Calculated properties

We ran evGW0@PBEsol on a sheet of Bi2STeI2 in Pm (1 layer) and found that its calculated smallest direct gap is 3.120 eV.

When LuFr<sub>3</sub>F<sub>6</sub> in I4/m is calculated with r2SCANh, the calculated widest gap near the Fermi level is 6.667 eV and the calculated gap between filled and empty levels is 6.667 eV.

In the lab, undoped BN (cubic, F-43m) shows a band gap of 6.36 eV (indirect). When a Sn-for-B substitution (Sn<sub>B</sub>) in c-BN (1 out of 27) is calculated with PBEsol, the calculated widest gap near the Fermi level is 4.005 eV and the calculated gap between filled and empty levels is 0.000 eV.

When WZrN<sub>2</sub> in P-6 is calculated with r2SCAN, the calculated band gap is 0.00 eV.

When a Pb-for-Al substitution (Pb<sub>Al</sub>) in AlB<sub>4</sub>N<sub>5</sub> in I-4 (1 out of 4) is calculated with DSH, the calculated widest gap near the Fermi level is 3.688 eV, the calculated gap between filled and empty levels is 2.095 eV, the net spin moment of the cell is 1 μB and the largest spin moment on one atom is 0.193 μB.

When a (110)-oriented surface of CoMo<sub>4</sub>Ta<sub>5</sub> in P4/mmm (9.0 Å thick film) is calculated with PBEsol, the surface energy is 2.85 J/m2.

We ran PBEsol on a (11-20)-oriented surface of ordered Cs<sub>1.5</sub>Rb<sub>0.5</sub>KSb in P3m1 (15.4 Å thick film) and found that its ionization energy is 2.39 eV.

We ran r2SCAN on a Se-for-Te substitution (Se<sub>Te</sub>) in AlZr<sub>6</sub>Te<sub>2</sub> in P31m (1 out of 6) and found that its substitution energy is -0.47 eV.

We ran PBEsol on TaW7 in Pm-3 and found that its bulk modulus is 302 GPa.

When Ni<sub>4</sub>PtFe<sub>3</sub> in I4/mmm is calculated with r2SCAN, the density of states within about 0.4 eV of the Fermi level is 0.591 states/eV per atom, the spin polarisation near the Fermi level is -54.87 % and the largest spin moment on one atom is 3.184 μB.

When a (010)-oriented surface of TlCsTeSe<sub>2</sub> in C2/m (8.1 Å thick film) is calculated with MS1, the ionization energy is 3.90 eV.

We ran PBEsol on AuIrV<sub>5</sub>Nb in Pmm2 and found that its volume is 14.2 Å³/atom.